{"formula": "Sc3SnCN", "sg": "P-3m1", "xc": "DFT-r2SCAN", "interband imaginary permittivity ε″ at 0.5 eV": 27, "interband imaginary permittivity ε″ at 0.75 eV": 15, "interband imaginary permittivity ε″ at 1 eV": 24, "interband imaginary permittivity ε″ at 1.25 eV": 24, "interband imaginary permittivity ε″ at 1.5 eV": 16, "interband imaginary permittivity ε″ at 2 eV": 14}
{"formula": "orthorhombic Ba-Mg-Ga-Al compound BaMgGaAl2", "sg": "Imm2, #44", "xc": "DFT-r2SCAN", "bulk elastic modulus [GPa]": 49}
{"formula": "BaCa2Zn2", "sg": "P21/m", "xc": "DFT-r2SCAN", "magnetic moment per atom [μB/atom]": 0.00}
{"formula": "AuIrS4", "sg": "P2/m", "xc": "DFT-r2SCAN", "NN S–S separation [Å]": 2.12, "d_NN(Ir–S) [Å]": 2.37, "d_NN(Au–S) [Å]": 2.39}
{"formula": "monoclinic zirconium cobalt silicide (Zr2Co2Si)", "sg": "C2/c, #15", "xc": "DFT-r2SCAN", "optical reflectivity R at 450 nm [%]": 49, "optical reflectivity R at 550 nm [%]": 57, "optical reflectivity R at 633 nm [%]": 60, "optical reflectivity R at 650 nm [%]": 60}
{"formula": "monoclinic rubidium lanthanum plutonium oxide (Rb3La2PuO6)", "sg": "C2/m, #12", "xc": "DFT-r2SCAN", "electron effective mass m_e* at 5° to [101] [m_0]": 0.81, "effective electron mass in the b direction [m_0]": 0.87, "electron effective mass m_e* at 10° to [10−1] [m_0]": 0.98}
{"formula": "triclinic manganese oxide (Mn3O5)", "sg": "P-1, #2", "xc": "r2SCAN+U", "ΔE_f [eV/atom]": -1.91}
{"formula": "Y2CuGa12", "sg": "P4/nbm", "xc": "DFT-r2SCAN", "cell volume per atom [Å3/atom]": 18.3}
{"formula": "tetragonal Pd-Pt-Au compound Pd4PtAu4", "sg": "I4/mmm, #139", "xc": "DFT-r2SCAN", "interband imaginary permittivity ε″ at 3 eV": 10, "interband imaginary permittivity ε″ at 5 eV": 4.9}
{"formula": "monoclinic Cs2PuI2Cl4", "sg": "C2/m, #12", "xc": "r2SCAN+U", "unsigned quadrupole coupling constant (QCC) of I [MHz]": 309, "highest pure quadrupole resonance frequency of iodine [MHz]": 92.6, "electric field gradient V_zz at Cl [×10²¹ V/m²]": 3.89, "electric field gradient asymmetry η at the chlorine nucleus": 0.10, "unsigned quadrupole coupling constant (QCC) of Cl [MHz]": 7.68, "highest pure quadrupole resonance frequency of chlorine [MHz]": 3.85}
{"formula": "orthorhombic Ca-Ga compound Ca3Ga11", "sg": "Immm, #71", "xc": "DFT-r2SCAN", "interband imaginary permittivity ε″ at 0.5 eV": 95, "interband imaginary permittivity ε″ at 0.75 eV": 57, "interband imaginary permittivity ε″ at 1 eV": 39, "interband imaginary permittivity ε″ at 1.25 eV": 30, "interband imaginary permittivity ε″ at 1.5 eV": 27, "interband imaginary permittivity ε″ at 2 eV": 28}
{"formula": "monoclinic sodium lithium palladium fluoride (NaLi2PdF8)", "sg": "P2/m, #10", "xc": "r2SCAN shifted to the HSE06 gap", "energy at which direct absorption first reaches 1 per micrometre [eV]": 3.46, "calculated absorption onset relative to the band gap [eV]": 0.16, "energy at which direct absorption first reaches 10 per micrometre [eV]": 5.81, "direct absorption coefficient at 589 nm [per μm]": 0.00, "photovoltaic efficiency limit of a 0.5 μm film from direct optical transitions [%]": 1.2}
{"formula": "orthorhombic yttrium rhodium germanide (Y2Rh4Ge3)", "sg": "Cmce, #64", "xc": "DFT-r2SCAN", "Y 4d orbital occupancy per atom": 2.0, "band center ε_4d − E_F of occupied Y states [eV]": -2.88, "Rh 4d orbital occupancy per atom": 8.4, "band center ε_4d − E_F of occupied Rh states [eV]": -2.83, "Ge 4s orbital occupancy per atom": 1.3, "band center ε_4s − E_F of occupied Ge states [eV]": -9.57}
{"formula": "PtSO4", "sg": "P42/m", "xc": "DFT-r2SCAN", "electric field gradient V_zz at S [×10²¹ V/m²]": -1.46, "electric field gradient asymmetry η at the sulfur nucleus": 0.00, "unsigned quadrupole coupling constant (QCC) of S [MHz]": 2.44, "highest pure quadrupole resonance frequency of sulfur [MHz]": 1.22, "electric field gradient V_zz at O [×10²¹ V/m²]": 14.5, "electric field gradient asymmetry η at the oxygen nucleus": 0.58}
{"formula": "trigonal lithium calcium yttrium bromide (LiCaYBr6)", "sg": "P-31c, #163", "xc": "r2SCAN+rVV10", "electron band mass [m_0]": 1.60}
{"formula": "hexagonal SrBi4Si3O13", "sg": "P63, #173", "xc": "DFT-r2SCAN", "d_NN(Si–O) [Å]": 1.62, "d_NN(Bi–O) [Å]": 2.19, "d_NN(Sr–O) [Å]": 2.57}
{"formula": "AlNbO4", "sg": "F-43m", "xc": "DFT-r2SCAN", "calculated band gap [eV]": 5.47}
{"formula": "rhombohedral Fr2HBr", "sg": "R-3m, #166", "xc": "r2SCAN+rVV10 shifted to the HSE06 gap", "ordinary-ray index of refraction at a wavelength of 589 nm": 1.75, "RI at 589 nm (along c)": 1.76}
{"formula": "tetragonal Ni-Ta-In compound Ni2TaIn", "sg": "P4/mmm, #123", "xc": "DFT-r2SCAN", "Ni 3d projected DOS at the Fermi level (states/eV per Ni atom)": 0.35, "Ta 5d projected DOS at the Fermi level (states/eV per Ta atom)": 0.72, "In 5s projected DOS at the Fermi level (states/eV per In atom)": 0.036, "In 5p projected DOS at the Fermi level (states/eV per In atom)": 0.16}
{"formula": "hexagonal La2Pd2GeBi", "sg": "P-6m2, #187", "xc": "DFT-r2SCAN", "unscreened Drude plasma energy [eV]": 2.99, "lowest of the three principal unscreened plasma energies [eV]": 1.40, "lowest plasmon frequency [eV]": 11.82, "−ε_1/ε_2 at 633 nm": 0.07, "solar-weighted absorptance of an optically thick sample [%]": 50, "visible light transmission (VLT) through a 10 nm film [%]": 44}
{"formula": "rhombohedral Na3Cr3GeSe8", "sg": "R-3m, #166", "xc": "DFT-HSE06", "calculated band gap [eV]": 0.63}
{"formula": "monoclinic potassium lead uranium sulfide (K2Pb2US6)", "sg": "C2/m, #12", "xc": "r2SCAN+rVV10", "electric field gradient V_zz at U [×10²¹ V/m²]": 8.64, "electric field gradient asymmetry η at the uranium nucleus": 0.27}
{"formula": "triclinic V4OF11", "sg": "P1, #1", "xc": "r2SCAN+U shifted to the HSE06 gap", "index of refraction at 25° to the a-axis for a wavelength of 589 nm": 1.71, "real part of the refractive index at 589 nm with the electric field 26° off the b axis": 1.74, "refractive index (589 nm, 7° from c)": 2.07}
{"formula": "monoclinic CaSn(PO4)2", "sg": "C2/m, #12", "xc": "DFT-HSE06", "calculated direct gap E_g^dir [eV]": 5.68, "calculated E_g (with SOC) [eV]": 5.50, "calculated smallest same-k valence-to-conduction gap with SOC [eV]": 5.68}
{"formula": "tetragonal W-Mo compound W3Mo4", "sg": "I4/mmm, #139", "xc": "DFT-r2SCAN", "ΔE_f [eV/atom]": 0.00}
{"formula": "monoclinic potassium actinium plutonium selenide (K2AcPuSe4)", "sg": "P2/m, #10", "xc": "r2SCAN+rVV10", "m_h* (∥ b) [m_0]": 1.1, "hole effective mass along [100] [m_0]": 3.3, "hole effective mass perpendicular to the ab plane [m_0]": 17}
{"formula": "triclinic C32H32N6O2", "sg": "P-1, #2", "xc": "DFT-HSE06", "calculated direct gap E_g^dir [eV]": 3.56, "calculated E_g (with SOC) [eV]": 3.55}
{"formula": "rhombohedral Ca-Ni-Zn compound Ca3Ni2Zn7", "sg": "R-3m, #166", "xc": "DFT-r2SCAN", "interband imaginary permittivity ε″ at 3 eV": 7.1, "interband imaginary permittivity ε″ at 5 eV": 4.7}
{"formula": "Y2Hf4Al3N3", "sg": "C2/c", "xc": "DFT-r2SCAN", "plasma energy [eV]": 2.61, "Fermi velocity v_F (rms) [×10⁵ m/s]": 3.36, "ρ_0 × λ [×10⁻¹⁶ Ω m²]": 26.4, "plasma frequency along the direction where it is lowest [eV]": 1.93, "highest plasma frequency ω_p in any direction [eV]": 3.02, "ρ × λ (best axis) [×10⁻¹⁶ Ω m²]": 20.8}
{"formula": "tetragonal iron nickel silicide (FeNi9Si2)", "sg": "P4/mmm, #123", "xc": "DFT-r2SCAN", "g(E_F) [per eV per atom]": 0.46}
{"formula": "tetragonal Nb-V-W compound NbV3W4", "sg": "P4/mmm, #123", "xc": "DFT-r2SCAN", "d_NN(V–W) [Å]": 2.67, "d_NN(Nb–W) [Å]": 2.71}
{"formula": "monoclinic Fe-Pd-Cu compound FePdCu", "sg": "P21/m, #11", "xc": "DFT-r2SCAN", "average atomic basin volume of iron from Bader analysis [Å3]": 11.1, "average atomic basin volume of palladium from Bader analysis [Å3]": 16.1, "average atomic basin volume of copper from Bader analysis [Å3]": 11.8}